When Si3Ge (P-4m2) doped with tellurium to 1.9×10²⁰ cm⁻³ (0.521% of the silicon sites) (long-range-ordered alloy, q = 0 dopant with periodic images, nearest neighbors 2 Si and 2 Ge, r2SCAN lattice of the undoped host, site point group mm2, no SOC) is calculated with r2SCAN (remark: not checked against measurements; another form is close in energy, and other methods may prefer it), the fraction of the conduction band edge state on tellurium is 1.7 % and the conduction band edge spin splitting (minority minus majority) is 0.001 eV.